At the ωB97M-V//r2SCAN+rVV10 level, the etch step *HfBr + HBr(g) → *HfBr-Br + H (on 1 O) (HBr splitting its H-Br bond; once the site has reacted with 1 HBr) on bare amorphous HfO2 (1.19 nm² cell) (remark: not checked against measurements; a barrierless path may exist; a lower path may exist; one patch of a glass that a learned potential made; the product is barely a minimum) shows a backward reaction barrier of 0.02 eV.
At the rev-vdW-DF2//r2SCAN+rVV10 level, the reaction O-AlEt2* + H2O → O-AlEt(OH)* + C2H6 (co-reactant's ligand exchange; following O-H* + AlEt3 → O-AlEt2* + C2H6; the grafted Al is bonded to two O of the surface) on monoclinic ZrO2(-111) bearing 4.5 bridging OH per nm² (hydroxylated) (periodic cell with a 1.33 nm² cross section) (remark: r2SCAN+rVV10 missed its lab check on barriers; a higher saddle may lie on the way; a lower path may exist; other bonds change too; the barrier may be largely the molecule's release from another site) shows a reverse activation barrier Ea,r with respect to the adsorbed products of 2.59 eV.
According to DFT-r2SCAN, a Si₂Ge≡Si• centre near the interface of SiO2 on Si0.5Ge0.5(001) pseudomorphically strained to Si (0.8 Å into the Si0.5Ge0.5 from interface 2, total charge +1, reaction: Si-H + H on an anion → bare Si + H2) (remark: one path at one site in one model; the same calculation in HSE06 missed its lab check) has an activation energy for the reverse reaction, Ea,r of 0.36 eV.
According to RPBE//r2SCAN+rVV10, the etch step (*Si)(*SiH)2Si• + IF5(g) → (*Si)(*SiH)2SiF + IF4(g) (the dangling bond taking F from IF5) on H-covered Si(110) with one adatom bound to each topmost Si (periodic slab with a lateral area of 1.25 nm²) (remark: r2SCAN+rVV10 missed its lab check on barriers; a state is metallic, and so sensitive to the k-mesh; semilocal DFT tends to lower or remove radicals' barriers) has a reverse activation barrier with respect to the adsorbed final state of 2.21 eV and an overall reaction barrier, taken as the greatest climb from any state to a later one on the energy profile including desorption of 0.23 eV.
According to HSE06-D3(BJ)//r2SCAN+rVV10, the etch step (*O)2SiF2 + HF(g) + NH3(g) → (*O)SiF3 + *OH + NH3(g) (HF breaking the Si-O back bond, with NH3 as the proton's relay) on F-covered SiO2(0001) (α-quartz, 9.7 F/nm²) (periodic slab with a lateral area of 1.44 nm²) (remark: r2SCAN+rVV10 missed its lab check on barriers; a barrierless path may exist; a higher saddle may lie on the way; the saddle covers only a later part of the step; the saddle covers only part of the step) has a reverse activation barrier with respect to the adsorbed final state of 0.12 eV.
According to r2SCAN+rVV10, the etch step (*Ge)2GeBr2 + H2O(g) → (*Ge)GeBr2(OH) + *GeH (H2O breaking the Ge-Ge back bond; once the site has reacted with 1 Br2) on Ge(111) with every top Ge atom bearing a single Br (lateral cell area of 1.25 nm²) (remark: this method missed its lab check on barriers; a barrierless path may exist; a higher saddle may lie on the way; an adsorbed atom starts beneath the surface; includes the strain of a crowded layer; other bonds change too; the saddle covers only a later part of the step; the saddle covers only part of the step) has a backward reaction barrier of 1.03 eV.
At the HISS level, a Si dangling bond back-bonded to three O atoms near the SiO2/Si(001) interface (3.1 Å into the amorphous SiO2 from interface 1, total charge 0, reaction: Si• + NH3 → Si-NH2 + H) (remark: one path at one site in one model; the bonds that change differ from those named; the products have a lower arrangement; not checked against measurements) shows an activation energy for the reverse reaction, Ea,r of 0.49 eV.
At the RPBE//r2SCAN+rVV10 level, the ligand transfer O* + COCl2 → O-COCl* + Cl*, which hands Cl to a top Al atom (originally bonded to 3 O) on clean amorphous Al2O3 surface (lateral cell area of 1.11 nm²) (remark: not checked against measurements; a higher saddle may lie on the way; one patch of a glass that a learned potential made; the ligand ends on another atom; the saddle covers only a later part of the step; the saddle covers only part of the step) shows a backward reaction barrier of 1.68 eV.
At the r2SCAN+rVV10 level, the reaction Mg(C5H5)2(g) + H* → MgC5H5* + C5H6(g) (exchange with a surface group; the molecule's C atom bonds to the surface group's H atom, and the rest of the molecule stays on the surface) at a surface N adatom on H-covered AlN(0001)-(2×2) surface with N adatoms (1.00 nm² slab cell) (remark: not checked against measurements; a higher saddle may lie on the way; the saddle covers only a later part of the step; the saddle covers only part of the step) shows an Eb,rev referenced to the adsorbed products of 0.57 eV.
At the ωB97M-V//r2SCAN+rVV10 level, the ligand transfer O* + SiF4 → O-SiF3* + F*, which hands F to a top Zn atom (originally bonded to 3 O) on pristine wurtzite ZnO(10-10) (lateral cell area of 1.34 nm²) (remark: not checked against measurements; a higher saddle may lie on the way; the saddle covers only a later part of the step; the saddle covers only part of the step) shows a backward reaction barrier of 0.01 eV.
At the HISS level, an N dangling bond (backed by three Ga) near the interface of SiO2 on the polar faces of GaN (0.9 Å into the GaN from interface 2, the N face, (000-1), of GaN against SiO2, total charge 0, reaction: N-H → bare N + H on a nearby anion) (remark: one path at one site in one model; the products have a lower arrangement; not checked against measurements) shows an activation energy for the reverse reaction, Ea,r of 0.19 eV and a ΔE_rxn of 1.04 eV.
At the r2SCAN+rVV10 level, the •As(Ga2As) dangling bond near the Al2O3/GaAs(001) interface with As termination (1.6 Å into the GaAs from interface 2, the lower As-terminated (001) face of GaAs against Al2O3, total charge 0, reaction: As-H + H2O → As-OH + H2) (remark: one path at one site in one model; a route with other bond changes is lower; an end point may not be fully relaxed; more than one step, with one saddle converged; a lower spin state wasn't relaxed; not checked against measurements) shows an activation energy for the reverse reaction, Ea,r of 2.00 eV.
At the RPBE//r2SCAN+rVV10 level, the ligand transfer O* + SO2Cl2 → O-SO2Cl* + Cl*, which hands Cl to a top Y atom (originally bonded to 5 O) on clean bixbyite Y2O3(111) (lateral cell area of 1.94 nm²) (remark: not checked against measurements; a barrierless path may exist; a higher saddle may lie on the way; the saddle covers only a later part of the step; the saddle covers only part of the step) shows a backward reaction barrier of 1.32 eV.
According to rev-vdW-DF2//r2SCAN+rVV10, the reaction O-H* + SiH3(NiPr2) → O-SiH3* + HNiPr2 (first ligand exchange) on hydroxylated anatase TiO2(001) with 4.7 terminal OH/nm² (1.28 nm² slab cell) (remark: r2SCAN+rVV10 missed its lab check on barriers; a barrierless path may exist; a higher saddle may lie on the way; the saddle covers only a later part of the step; the saddle covers only part of the step) has an Eb,rev referenced to the adsorbed products of 0.24 eV.
At the HSE06-D3(BJ)//r2SCAN+rVV10 level, the reaction SiH2Cl2(g) → SiH2Cl* + Cl* (dissociative adsorption; SiH2Cl goes to the In adatom and Cl to the In rest atom) at an adatom and the nearest rest atom (bare In and bare In) on clean InN(0001)-(2×2) surface with In adatoms (1.30 nm² slab cell) (remark: r2SCAN+rVV10 missed its lab check on barriers; a lower path may exist; its electronic state is in doubt; the path was followed in a higher electronic state) shows a backward reaction barrier of 1.87 eV.
According to RPBE, Si dangling-bond defect of the Si_2O≡Si type near the interface of HfSiO4 on Si(001) (0.7 Å into the Si from interface 1, the upper (001) face of Si against HfSiO4, total charge 0, reaction: Si-H → H in one of that atom's back bonds) (remark: one path at one site in one model; the end is hardly a minimum; the same calculation in HSE06 missed its lab check) has an activation energy for the reverse reaction, Ea,r of 0.00 eV and a ΔE_rxn of 1.85 eV.